First-principles data

According to rev-vdW-DF2 + harmonic transition-state theory, outward hopping of F atoms at the NiSi(111) surface with Ni/Si termination (b < a < c setting, least strongly bound atom of a 5.2 nm⁻² F adlayer (4/cell), the rest staying adsorbed, lowest-energy site 2.15–4.3 Å deep → lowest-energy site ≤ 2.15 Å deep) (remark: not checked against measurements) has a log10 of the rate constant in s⁻¹ (200 °C) of 4.5, a log10 of the rate constant in s⁻¹ (300 °C) of 5.9 and a log10 of the rate constant in s⁻¹ (400 °C) of 6.9.
At the r2SCAN-D4//ωB97X-D3(BJ) level, the gas-phase dissociation PCl2(hmds) → PCl(hmds) + Cl (hmds: bis(trimethylsilyl)amido) (remark: not checked against measurements) shows a bond dissociation energy at 0 K of 3.31 eV.